Computed values

When a Ga atom (neighbours O at 1.84, 1.86, 1.88 and 1.91 Å; H at 1.91 Å; nearest metal Zn at 2.87 Å; 1.91 Å from the defect) at interstitial H (charge 0; as H on metal; nearest metals Ga at 1.9 Å, In at 2.4 Å, In at 2.5 Å, In at 2.6 Å and Ga at 2.9 Å) in a-In–Ga–Zn–O with cation ratio In:Ga:Zn = 3:2:1 is calculated with r²SCAN (remark: a learned potential made the glass; this form is never the stable one in HSE06), the spin-up minus spin-down s-electron count in the atomic PAW sphere is -0.011 electrons, the p component of the local spin magnetization in the PAW sphere is -0.008 electrons and the d contribution to the atomic spin moment inside the PAW sphere is 0.020 electrons.
When an O atom (neighbours Ga at 1.85 Å (which has 4 O), Ga at 1.92 Å (4 O), Ga at 1.95 Å (4 O); 3.16 Å from the defect) at an O vacancy (charge +1; the missing O was bonded to 1 In and 2 Ga; nearest metals Ga at 1.9 Å, In at 2.2 Å, Ga at 2.4 Å, Ga at 3.4 Å and Ga at 3.7 Å) in In-Ga-O in the amorphous phase (In:Ga at. ratio 1:5) is calculated with HSE06 on r²SCAN geometries (remark: a learned potential made the glass; this form is never the stable one in HSE06), the spin-up minus spin-down s-electron count in the atomic PAW sphere is 0.005 electrons and the p component of the local spin magnetization in the PAW sphere is 0.029 electrons.
When an O atom (neighbours Zn at 1.87 Å (which has 4 O), Zn at 1.89 Å (4 O), In at 2.12 Å (5 O); 2.62 Å from the defect) at interstitial H (charge 0; as H on metal; nearest metals Zn at 1.7 Å, In at 2.4 Å, Zn at 2.7 Å, Zn at 3.0 Å and Zn at 3.8 Å) in amorphous InGaZnO4 with a low mass density of 5.53 g cm⁻³ is calculated with r²SCAN (remark: a learned potential made the glass; the structure isn't a minimum in HSE06; this form is never the stable one in HSE06), the spin-up minus spin-down s-electron count in the atomic PAW sphere is 0.004 electrons and the p component of the local spin magnetization in the PAW sphere is 0.128 electrons.
We ran r²SCAN on an O atom (neighbours Ga at 1.92 Å (which has 4 O), Ga at 1.96 Å (3 O), Zn at 1.97 Å (4 O), Zn at 2.07 Å (4 O); 3.31 Å from the defect) at an O vacancy (charge +1; the missing O was bonded to 2 Ga and 1 Zn; nearest metals Ga at 1.9 Å, Zn at 1.9 Å, Ga at 2.5 Å, Zn at 3.0 Å and Ga at 3.4 Å) in Ga-Zn-O in the amorphous phase (Ga:Zn at. ratio 1:1) (remark: a learned potential made the glass; this form is never the stable one in HSE06) and found that its spin-up minus spin-down s-electron count in the atomic PAW sphere is 0.006 electrons and its p component of the local spin magnetization in the PAW sphere is 0.052 electrons.